With an optimally tuned hybrid (PBE-based, with a spin-orbit correction), we obtain for ordered ZnSn0.5Si0.5N2 [Pc, monoclinic] a calculated lowest direct band gap minus fundamental band gap from the optimally tuned hybrid of 0.08 eV.

Calculations on fluoranil [P21/c, monoclinic] with an optimally tuned hybrid (PBE-based) yield a calculated lowest direct band gap minus fundamental band gap from the optimally tuned hybrid of 0.05 eV, a tuned SR EXX fraction of 45.5 % and a quadratic spread of the Wannier function used to tune the functional of 3.25 Å².

With an optimally tuned hybrid (PBE-based, with a spin-orbit correction), we obtain for KLu2CuS4 [Cmcm] a calculated lowest direct band gap minus fundamental band gap from the optimally tuned hybrid of 0.18 eV.

With an optimally tuned hybrid (PBE-based, with a spin-orbit correction), we obtain for wollastonite-type calcium metagermanate a calculated lowest direct band gap minus fundamental band gap from the optimally tuned hybrid of 0.13 eV.

Calculations on sodium hydrogen cyanamide [Pbcm, orthorhombic] with an optimally tuned hybrid (PBE-based) yield a calculated lowest direct band gap minus fundamental band gap from the optimally tuned hybrid of 0.00 eV, a tuned SR EXX fraction of 42.9 % and a quadratic spread of the Wannier function used to tune the functional of 2.67 Å².

Calculations on forsterite (Mg2SiO4) [Pnma] with an optimally tuned hybrid (PBE-based) yield a calculated lowest direct band gap minus fundamental band gap from the optimally tuned hybrid of 0.00 eV, a tuned SR EXX fraction of 36.8 % and a quadratic spread of the Wannier function used to tune the functional of 0.83 Å².

Calculations on melilite-type Ba2Ge2OS6Zn with an optimally tuned hybrid (PBE-based, with a spin-orbit correction) yield a calculated lowest direct band gap minus fundamental band gap from the optimally tuned hybrid of 0.00 eV.

Calculations on CdInPSe [R3m] with an optimally tuned hybrid (PBE-based, with a spin-orbit correction) yield a calculated lowest direct band gap minus fundamental band gap from the optimally tuned hybrid of 0.00 eV.

Calculations on AgCuGeTe4Zn [I-4, tetragonal] with an optimally tuned hybrid (PBE-based, with a spin-orbit correction) yield a calculated lowest direct band gap minus fundamental band gap from the optimally tuned hybrid of 0.00 eV.

Calculations on AgCu2PS4 [Pmn21] with an optimally tuned hybrid (PBE-based, with a spin-orbit correction) yield a calculated lowest direct band gap minus fundamental band gap from the optimally tuned hybrid of 0.17 eV.

Calculations on Al2BiP [I-42d] with an optimally tuned hybrid (PBE-based, with a spin-orbit correction) yield a calculated lowest direct band gap minus fundamental band gap from the optimally tuned hybrid of 0.00 eV.

With an optimally tuned hybrid (PBE-based, with a spin-orbit correction), we obtain for Al2GaN3 [Cmc21, orthorhombic] a calculated lowest direct band gap minus fundamental band gap from the optimally tuned hybrid of 0.00 eV.

With an optimally tuned hybrid (PBE-based, with a spin-orbit correction), we obtain for AgAlCd2Te4 [I-42m, tetragonal] a calculated lowest direct band gap minus fundamental band gap from the optimally tuned hybrid of 0.00 eV.

Calculations on K3N3Tc [P21/c, monoclinic] with an optimally tuned hybrid (PBE-based, with a spin-orbit correction) yield a calculated lowest direct band gap minus fundamental band gap from the optimally tuned hybrid of 0.10 eV.

Calculations on neodymium disilicate [P21/c, monoclinic] with an optimally tuned hybrid (PBE-based) (remark: 4f levels left out) yield a calculated lowest direct band gap minus fundamental band gap from the optimally tuned hybrid of 0.00 eV, a tuned SR EXX fraction of 32.6 % and a quadratic spread of the Wannier function used to tune the functional of 0.96 Å².

With an optimally tuned hybrid (PBE-based, with a spin-orbit correction), we obtain for ZnIn2GeN4 [I-42m] a calculated lowest direct band gap minus fundamental band gap from the optimally tuned hybrid of 0.00 eV.

With an optimally tuned hybrid (PBE-based, with a spin-orbit correction), we obtain for Ag2S5Sr2Zr [C2/m, monoclinic] a calculated lowest direct band gap minus fundamental band gap from the optimally tuned hybrid of 0.31 eV.

Calculations on HgRb4Se3 [Cc, monoclinic] with an optimally tuned hybrid (PBE-based, with a spin-orbit correction) yield a calculated lowest direct band gap minus fundamental band gap from the optimally tuned hybrid of 0.00 eV.

With an optimally tuned hybrid (PBE-based, with a spin-orbit correction), we obtain for pyrochlore yttrium pyrogermanate [Fd-3m, cubic] a calculated lowest direct band gap minus fundamental band gap from the optimally tuned hybrid of 0.10 eV.

Calculations on MoO6Sr2Zn [P21/c, monoclinic] with an optimally tuned hybrid (PBE-based, with a spin-orbit correction) yield a calculated lowest direct band gap minus fundamental band gap from the optimally tuned hybrid of 0.19 eV.

Calculations on Zn12SnSi5O24 [P1] with an optimally tuned hybrid (PBE-based, with a spin-orbit correction) yield a calculated lowest direct band gap minus fundamental band gap from the optimally tuned hybrid of 0.00 eV.

With an optimally tuned hybrid (PBE-based, with a spin-orbit correction), we obtain for Sc3RhO6 [Ia-3] a calculated lowest direct band gap minus fundamental band gap from the optimally tuned hybrid of 0.00 eV.

With an optimally tuned hybrid (PBE-based, with a spin-orbit correction), we obtain for As3RbSn3 [Pnma, orthorhombic] a calculated lowest direct band gap minus fundamental band gap from the optimally tuned hybrid of 0.18 eV.

With an optimally tuned hybrid (PBE-based, with a spin-orbit correction), we obtain for Ag2BeSiS4 [I-4] a calculated lowest direct band gap minus fundamental band gap from the optimally tuned hybrid of 0.13 eV.

Calculations on orthorhombic zinc germanium nitride with an optimally tuned hybrid (PBE-based, with a spin-orbit correction) yield a calculated lowest direct band gap minus fundamental band gap from the optimally tuned hybrid of 0.00 eV.

With an optimally tuned hybrid (PBE-based, with a spin-orbit correction), we obtain for ordered Mg0.25Zn0.75Te [I-42m, tetragonal] a calculated lowest direct band gap minus fundamental band gap from the optimally tuned hybrid of 0.00 eV.

With an optimally tuned hybrid (PBE-based, with a spin-orbit correction), we obtain for Cu2S2SiTe2Zn [C2, monoclinic] a calculated lowest direct band gap minus fundamental band gap from the optimally tuned hybrid of 0.01 eV.

Calculations on RbS4Sn [P21/c, monoclinic] with an optimally tuned hybrid (PBE-based, with a spin-orbit correction) yield a calculated lowest direct band gap minus fundamental band gap from the optimally tuned hybrid of 0.05 eV.

With an optimally tuned hybrid (PBE-based, from HSE06's permittivity), we obtain for K3NO3 [I4cm, tetragonal] (permittivity: HSE06) a calculated lowest direct band gap minus fundamental band gap from the optimally tuned hybrid of 0.08 eV, a tuned SR EXX fraction of 26.5 % and a quadratic spread of the Wannier function used to tune the functional of 1.40 Å².

Calculations on C6Ni2O9P2 [P-43m, cubic] with an optimally tuned hybrid (PBE-based) yield a calculated lowest direct band gap minus fundamental band gap from the optimally tuned hybrid of 0.00 eV, a tuned SR EXX fraction of 18.2 % and a quadratic spread of the Wannier function used to tune the functional of 2.74 Å².

Calculations on pyrochlore lutetium stannate with an optimally tuned hybrid (PBE-based, with a spin-orbit correction) yield a calculated lowest direct band gap minus fundamental band gap from the optimally tuned hybrid of 0.00 eV.

With an optimally tuned hybrid (PBE-based, with a spin-orbit correction), we obtain for Y3GaO6 [Cmc21] a calculated lowest direct band gap minus fundamental band gap from the optimally tuned hybrid of 0.12 eV.